DFT results

r2SCAN+rVV10 gives Cs6ZnSb2Te (space group R-3m) a formation energy of -0.78 eV per atom.
DFT-r2SCAN gives CSiTi$_{2}$ MAX phase a formation energy of -0.86 eV per atom.
r2SCAN+rVV10 gives CsBaTi5NbSb8 (space group Fmm2) a formation energy of -0.66 eV per atom.
DFT-r2SCAN predicts that Al$_{6}$Ba$_{4}$O$_{14}$ (space group I-42m) has a formation energy of -3.13 eV per atom.
DFT-r2SCAN gives O$_{6}$Sb$_{2}$W (space group Pc) a formation energy of -1.83 eV per atom.
DFT-r2SCAN predicts that NbO$_{5}$P (space group Cmc2$_{1}$) has a formation energy of -2.69 eV per atom.
DFT-r2SCAN predicts that AsMoSnV$_{2}$W$_{13}$ (space group I4mm) has a formation energy of -0.04 eV per atom.
r2SCAN+rVV10 gives Ba6Bi3O (space group Cmc21) a formation energy of -1.40 eV per atom.
r2SCAN+rVV10 predicts that As$_{4}$S$_{6}$ (space group Fd-3m) has a formation energy of -0.07 eV per atom. In experiments on As2S3 (amorphous), the formation enthalpy is -66.9 kJ/mol, or -0.139 eV/atom (298.15 K).
r2SCAN0 predicts that Hf$_{15}$O$_{48}$PoSr$_{16}$ (space group P-1) has a formation energy of -3.57 eV per atom.
DFT-r2SCAN gives Al$_{2}$AsIr$_{5}$NaZn$_{2}$ (space group I4/mmm) a formation energy of -0.59 eV per atom.
DFT-HSE06 predicts that Ga$_{2}$O$_{9}$Y$_{4}$ (space group P2$_{1}$/c) has a formation energy of -3.14 eV per atom.